Relaxed structures from a DFT study of Cl on O's site next to Sc on Zr's site in ZrO2 (P21/c)

They can include metastable forms and reference structures, such as a clean host or a free molecule. Learned potentials proposed many of the starting structures, and made any amorphous part.

A periodic cell (ClO95ScZr47, charge +2), relaxed in r2SCAN:
144
Lattice="-4.2817 -10.4501 -5.2588 4.2817 -10.4501 5.2588 -11.1779 5.2251 5.2588" pbc="T T T"
Zr -3.397 -10.225 -3.726
O -4.963 -9.104 -2.759
O -4.477 -11.806 -2.513
O -4.458 -6.561 -2.519
O -2.638 -14.82 -1.796
O -7.79 -9.599 -1.825
O -2.64 -9.566 -1.829
O -2.531 -4.242 -1.705
Zr -6.056 -10.663 -1.538
Zr -6.083 -5.47 -1.535
Zr -3.803 -13.279 -1.067
Zr -8.979 -8.07 -1.104
Zr -3.816 -8.045 -1.101
O -2.058 -17.472 -0.856
O -7.23 -12.188 -0.838
O -2.081 -12.192 -0.798
O -7.242 -6.988 -0.834
O -12.445 -6.932 -0.798
O -2.092 -6.908 -0.795
O -0.193 -19.583 -0.114
O -5.39 -14.418 -0.104
O -0.246 -14.406 -0.109
O -10.567 -9.173 -0.104
O -5.386 -9.182 -0.137
O -0.254 -9.196 -0.092
O -10.571 -3.955 -0.11
O -5.537 -4.012 -0.055
O -0.262 -3.983 -0.102
O -0.054 -1.275 0.03
O -4.918 -11.718 0.109
O -10.088 -6.499 0.116
O -4.905 -6.491 0.104
O -3.105 -3.388 0.714
O -3.075 -13.93 0.84
O -8.214 -8.723 0.792
O -3.063 -8.695 0.812
O -13.36 -3.489 0.824
O -8.278 -3.467 0.85
Zr -1.356 -18.072 1.103
Zr -6.485 -12.839 1.099
Zr -1.348 -12.841 1.132
Zr -11.662 -7.617 1.111
Zr -6.491 -7.612 1.092
Zr -1.346 -7.608 1.12
Zr -11.635 -2.396 1.123
Zr -1.344 -2.489 1.212
Zr -6.555 -2.4 1.161
Zr -4.268 -15.458 1.535
Zr 0.868 -15.499 1.477
Zr -9.402 -10.221 1.523
Zr -4.263 -10.226 1.509
Zr -9.424 -5.022 1.532
Zr -4.248 -4.981 1.517
Zr 0.917 -5.019 1.545
Zr -4.263 0.209 1.531
Zr 0.84 -10.248 1.558
O -2.51 -0.882 1.727
O -2.516 -16.538 1.792
O -7.688 -11.343 1.821
O -2.555 -11.311 1.802
O -12.875 -6.109 1.819
O -7.688 -6.112 1.818
O -2.512 -6.062 1.802
O -7.681 -0.86 1.841
O -0.655 -14.366 2.531
O -5.843 -14.327 2.521
O -10.994 -9.11 2.52
O -5.837 -9.091 2.498
O -0.66 -9.084 2.54
O -10.99 -3.9 2.533
O -5.832 -3.876 2.541
O -0.673 -3.883 2.548
O -5.839 1.34 2.528
O -5.354 -17.022 2.75
O -10.502 -11.8 2.742
O -5.353 -11.786 2.743
O -5.336 -6.548 2.726
O -0.3 -11.775 2.764
O -10.533 -6.574 2.751
O -0.198 -6.561 2.755
O -10.46 -1.394 2.756
O -5.358 -1.339 2.761
Cl 2.225 -13.083 3.188
O -8.659 -14.789 3.433
O -3.522 -9.563 3.432
O -8.639 -9.547 3.403
O -3.477 -4.313 3.402
O -3.525 -14.817 3.456
O -8.654 -4.378 3.46
O -8.661 0.876 3.472
O 1.613 -9.74 3.58
Zr -6.926 -15.893 3.74
Zr -12.079 -10.668 3.724
Zr -6.916 -10.652 3.715
Zr -1.822 -10.654 3.744
Zr -1.776 -5.451 3.748
Zr -12.093 -5.447 3.74
Zr -6.915 -5.446 3.73
Zr -11.942 -0.318 3.76
Zr -6.924 -0.213 3.754
Zr -4.68 -8.038 4.132
Zr -9.844 2.385 4.147
Zr -4.706 -13.283 4.157
Zr -9.782 -13.24 4.166
Zr -9.846 -8.071 4.153
Zr 0.461 -8.061 4.18
Zr -9.819 -2.89 4.184
Zr -4.688 -2.823 4.155
Sc 0.026 -13.265 4.256
O -2.967 -12.212 4.448
O -2.956 -6.955 4.441
O -8.114 -12.14 4.485
O -8.125 -6.947 4.479
O -8.108 -1.763 4.453
O -6.253 -9.16 5.123
O -1.117 -9.186 5.157
O -6.262 -3.963 5.159
O -10.938 -11.7 5.367
O -5.789 -11.704 5.378
O -0.702 -11.72 5.407
O -10.927 -6.506 5.41
O -5.773 -6.499 5.355
O -0.62 -6.511 5.376
O -10.902 -1.3 5.388
O -5.785 -1.264 5.374
O -9.037 -8.831 5.993
O -3.932 -8.709 6.066
O 1.195 -8.685 6.104
O -9.095 -3.513 6.138
O -3.921 -3.496 6.054
O -9.143 1.778 6.091
Zr -7.317 -7.662 6.306
Zr -7.358 -2.38 6.345
Zr -2.197 -7.631 6.368
Zr -5.099 -10.228 6.766
Zr -5.079 -5.018 6.761
O -8.532 -6.061 7.117
O -3.382 -6.101 7.068
O -8.531 -0.849 7.052
O -8.564 -11.341 7.152
O -6.658 -9.167 7.754
O -6.687 -3.872 7.779
O -6.2 -6.574 7.977
Zr -7.673 -5.254 8.918

A periodic cell (ClO95ScZr47), relaxed in r2SCAN:
144
Lattice="-4.2817 -10.4501 -5.2588 4.2817 -10.4501 5.2588 -11.1779 5.2251 5.2588" pbc="T T T"
Zr -3.373 -10.232 -3.757
O -4.959 -9.134 -2.765
O -4.481 -11.814 -2.479
O -4.499 -6.61 -2.54
O -2.633 -14.809 -1.804
O -7.787 -9.596 -1.832
O -2.642 -9.6 -1.805
O -2.782 -4.485 -1.755
Zr -6.046 -10.666 -1.531
Zr -6.106 -5.525 -1.549
Zr -3.809 -13.292 -1.077
Zr -8.986 -8.074 -1.105
Zr -3.815 -8.07 -1.111
O -2.066 -17.421 -0.84
O -7.224 -12.19 -0.84
O -2.08 -12.194 -0.818
O -12.394 -6.953 -0.823
O -7.247 -7.017 -0.821
O -2.066 -7.008 -0.838
O -0.175 -19.579 -0.135
O -5.395 -14.419 -0.111
O -0.238 -14.395 -0.105
O -10.554 -9.172 -0.114
O -5.398 -9.192 -0.12
O -0.23 -9.18 -0.115
O -10.545 -3.952 -0.11
O -5.507 -4.029 -0.088
O -0.246 -3.983 -0.076
O -4.912 -11.719 0.127
O -10.061 -6.491 0.115
O -4.91 -6.513 0.103
O -3.075 -13.934 0.834
O -8.224 -8.705 0.828
O -3.075 -8.702 0.826
O -13.346 -3.465 0.832
O -3.106 -3.461 0.776
O -8.254 -3.447 0.851
Zr -1.318 -18.088 1.074
Zr -6.487 -12.834 1.104
Zr -1.339 -12.832 1.084
Zr -11.647 -7.612 1.103
Zr -6.487 -7.618 1.11
Zr -1.328 -7.632 1.102
Zr -11.621 -2.38 1.115
Zr -6.53 -2.377 1.134
Zr -1.287 -2.443 1.195
Zr -4.266 -15.465 1.527
Zr 0.904 -15.457 1.53
Zr -9.401 -10.223 1.541
Zr -4.255 -10.23 1.527
Zr 0.951 -10.21 1.501
Zr -9.408 -5.01 1.532
Zr -4.242 -5.014 1.531
Zr 0.921 -5.015 1.521
Zr -4.24 0.202 1.512
O -2.548 -16.582 1.799
O -7.665 -11.31 1.815
O -2.525 -11.309 1.796
O -12.808 -6.079 1.81
O -7.657 -6.069 1.787
O -2.505 -6.088 1.796
O -2.503 -0.896 1.753
O -7.682 -0.832 1.797
O -0.772 -14.376 2.508
O -5.829 -14.32 2.515
O -10.975 -9.081 2.523
O -5.83 -9.098 2.521
O -0.682 -9.115 2.514
O -10.976 -3.867 2.522
O -5.821 -3.87 2.516
O -0.673 -3.893 2.539
O -5.825 1.342 2.507
O -5.347 -17.031 2.748
O -0.222 -11.845 2.731
O -10.486 -11.748 2.747
O -10.49 -6.558 2.747
O -5.339 -6.565 2.734
O -0.185 -6.576 2.741
O -5.357 -1.333 2.734
O -5.342 -11.789 2.753
O -10.514 -1.32 2.753
O -8.636 -14.788 3.444
O 1.663 -9.575 3.413
O -3.491 -4.354 3.436
O -3.535 -14.844 3.467
O -8.664 -9.595 3.48
O -3.514 -9.594 3.461
O -8.666 -4.368 3.473
O -8.671 0.904 3.457
Zr -6.921 -15.888 3.734
Zr -12.064 -10.652 3.736
Zr -1.777 -10.665 3.715
Zr -6.906 -10.648 3.743
Zr -1.765 -5.464 3.738
Zr -12.073 -5.436 3.731
Zr -6.924 -5.436 3.733
Zr -12.111 -0.214 3.747
Zr -6.937 -0.185 3.72
Cl 2.396 -12.409 3.978
Zr 0.187 -13.416 4.139
Zr 0.485 -8.079 4.141
Zr -4.683 -2.823 4.141
Zr -4.689 -13.28 4.157
Zr -9.787 -13.234 4.157
Zr -9.827 -8.04 4.165
Zr -4.694 -8.049 4.16
Zr -9.842 -2.812 4.151
Zr -9.878 2.455 4.165
O -2.932 -12.226 4.424
O -8.062 -7.02 4.386
O -2.947 -6.983 4.424
O -8.095 -1.732 4.4
O -8.07 -12.178 4.45
O -1.101 -9.207 5.142
O -6.255 -3.942 5.124
O -6.27 -9.163 5.163
O -5.757 -6.479 5.348
O -0.629 -11.762 5.358
O -10.922 -11.694 5.369
O -5.765 -11.698 5.382
O -10.93 -6.482 5.366
O -0.629 -6.505 5.371
O -10.943 -1.265 5.368
O -5.771 -1.244 5.36
O -10.927 3.926 5.456
O -3.943 -8.688 6.082
O 1.228 -8.729 6.056
O -9.12 -8.639 6.144
O -3.925 -3.464 6.056
O -9.12 -3.381 6.083
O -9.099 1.759 6.085
Zr -7.345 -2.348 6.325
Zr -7.359 -7.556 6.377
Zr -2.199 -7.624 6.358
Zr -5.147 -10.192 6.804
O -8.415 -5.884 6.839
Zr -5.09 -5.005 6.76
O -3.352 -6.07 7.044
O -8.51 -0.826 7.047
O -8.531 -11.281 7.054
O -6.606 -3.769 7.72
O -6.725 -9.069 7.799
O -6.156 -6.508 7.977
Sc -7.64 -5.121 8.809

A periodic cell (ClO95ScZr47, charge -1, net moment 1 μB), relaxed in r2SCAN:
144
Lattice="-4.2817 -10.4501 -5.2588 4.2817 -10.4501 5.2588 -11.1779 5.2251 5.2588" pbc="T T T"
Zr -3.378 -10.233 -3.759
O -4.964 -9.136 -2.765
O -4.485 -11.816 -2.488
O -4.479 -6.615 -2.547
O -2.637 -14.81 -1.806
O -7.786 -9.599 -1.83
O -2.648 -9.61 -1.806
O -2.746 -4.515 -1.785
Zr -6.049 -10.669 -1.534
Zr -6.058 -5.489 -1.537
Zr -3.81 -13.292 -1.078
Zr -8.968 -8.066 -1.106
Zr -3.815 -8.069 -1.112
O -2.067 -17.421 -0.842
O -7.226 -12.194 -0.84
O -2.08 -12.196 -0.823
O -12.397 -6.957 -0.826
O -7.233 -7.013 -0.818
O -2.057 -7.03 -0.843
O -0.181 -19.583 -0.13
O -5.397 -14.417 -0.112
O -0.232 -14.396 -0.12
O -10.55 -9.17 -0.118
O -5.4 -9.198 -0.122
O -0.233 -9.189 -0.114
O -10.557 -3.957 -0.114
O -0.251 -3.985 -0.079
O -5.623 -4.02 -0.009
O -4.913 -11.722 0.121
O -10.062 -6.489 0.112
O -4.896 -6.531 0.115
O -3.077 -13.932 0.827
O -8.227 -8.701 0.832
O -3.074 -8.709 0.825
O -13.351 -3.466 0.833
O -3.116 -3.486 0.775
O -8.287 -3.422 0.869
Zr -1.324 -18.08 1.082
Zr -6.486 -12.839 1.104
Zr -1.331 -12.831 1.092
Zr -11.647 -7.613 1.096
Zr -6.49 -7.61 1.105
Zr -1.333 -7.631 1.102
Zr -11.614 -2.386 1.108
Zr -6.511 -2.38 1.129
Zr -1.301 -2.446 1.183
Zr -4.253 -15.462 1.536
Zr 0.912 -15.457 1.527
Zr -9.404 -10.225 1.535
Zr -4.258 -10.232 1.527
Zr 0.941 -10.223 1.509
Zr -9.407 -5.002 1.53
Zr -4.264 -5.02 1.536
Zr 0.913 -5.015 1.517
Zr -4.252 0.203 1.505
O -2.513 -0.904 1.749
O -2.544 -16.583 1.8
O -7.666 -11.308 1.806
O -2.542 -11.316 1.798
O -12.812 -6.08 1.803
O -7.662 -6.064 1.795
O -2.513 -6.095 1.801
O -7.688 -0.825 1.809
O -0.788 -14.381 2.474
O -5.836 -14.324 2.513
O -10.977 -9.084 2.514
O -5.835 -9.099 2.517
O -0.683 -9.11 2.514
O -10.983 -3.872 2.523
O -0.68 -3.892 2.536
O -5.826 1.344 2.505
O -5.829 -3.871 2.555
O -5.346 -17.03 2.747
O -10.49 -11.751 2.744
O -5.348 -11.793 2.749
O -0.238 -11.837 2.719
O -10.496 -6.563 2.741
O -5.348 -6.567 2.74
O -0.186 -6.572 2.742
O -10.504 -1.331 2.747
O -5.354 -1.335 2.741
O -8.643 -14.796 3.448
O 1.659 -9.58 3.421
O -3.492 -4.354 3.442
O -3.53 -14.824 3.461
O -8.669 -9.602 3.476
O -3.518 -9.591 3.459
O -8.676 -4.376 3.485
O -8.674 0.902 3.466
Zr -6.921 -15.89 3.732
Zr -12.065 -10.652 3.735
Zr -6.908 -10.651 3.739
Zr -1.772 -10.674 3.715
Zr -1.769 -5.463 3.738
Zr -12.075 -5.44 3.729
Zr -6.929 -5.434 3.742
Zr -12.117 -0.217 3.729
Zr -6.941 -0.188 3.718
Cl 2.371 -12.431 3.96
Zr 0.482 -8.079 4.14
Zr -4.689 -2.826 4.15
Zr 0.168 -13.467 4.168
Zr -4.686 -13.284 4.161
Zr -9.795 -13.237 4.16
Zr -4.696 -8.054 4.159
Zr -9.828 -8.042 4.158
Zr -9.849 -2.814 4.155
Zr -9.886 2.449 4.163
O -8.07 -12.19 4.436
O -2.941 -12.217 4.428
O -8.061 -7.026 4.383
O -2.951 -6.979 4.427
O -8.097 -1.739 4.406
O -1.108 -9.193 5.137
O -6.263 -3.944 5.144
O -6.27 -9.163 5.155
O -10.922 -11.698 5.362
O -5.773 -11.692 5.375
O -0.636 -11.732 5.359
O -10.922 -6.487 5.358
O -5.76 -6.478 5.352
O -0.629 -6.501 5.372
O -10.943 -1.269 5.372
O -5.776 -1.247 5.363
O -10.944 3.931 5.443
O -3.945 -8.685 6.084
O 1.223 -8.728 6.057
O -9.117 -8.638 6.133
O -3.929 -3.465 6.064
O -9.128 -3.381 6.093
O -9.105 1.763 6.086
Zr -7.355 -2.354 6.332
Zr -7.362 -7.559 6.377
Zr -2.199 -7.622 6.356
Zr -5.143 -10.199 6.803
O -8.417 -5.885 6.838
Zr -5.098 -5.007 6.769
O -8.515 -11.287 7.028
O -3.357 -6.07 7.045
O -8.514 -0.822 7.044
O -6.618 -3.776 7.734
O -6.713 -9.07 7.79
O -6.159 -6.511 7.979
Sc -7.648 -5.14 8.827
